DFT results

formula	symmetry	theory	volume per atom [Å^3/atom]
Y-Sc-Zn compound YSc3Zn2	#26	r2SCAN	21.9
Cr-Ni-Pt compound CrNi2Pt3	#65	r2SCAN	13.5
barium gallium arsenide (Ba3GaAs)	#12	r2SCAN+rVV10	37.4
La-Cu-Al compound La8CuAl2	#12	r2SCAN	30.8
yttrium gold telluride (YAuTe2)	#9	r2SCAN+rVV10	30.1
magnesium titanium sulfide (MgTi3S6)	#164	r2SCAN+rVV10	18.5
K3Cu2Cl6	Immm	r2SCAN+rVV10	24.6
ordered Hf0.5Zr0.5As	#164	r2SCAN	20.1
CsGeVI6	C2	r2SCAN+U+rVV10	45.0
MgCrPd14	P4/mmm	r2SCAN	14.9
Hf-Mn-Zn compound Hf4MnZn3	#123	r2SCAN	17.2
lanthanum copper gallium silicide (La2Cu4GaSi3)	#115	r2SCAN	17.3
La-Al-Sn compound La2Al2Sn	#63	r2SCAN	28.1
C8H9N3	#14	r2SCAN+rVV10	8.8
Cs2NaYAt6	#225	r2SCAN+rVV10	48.1
Sr2Au2Bi	Immm	r2SCAN+rVV10	28.0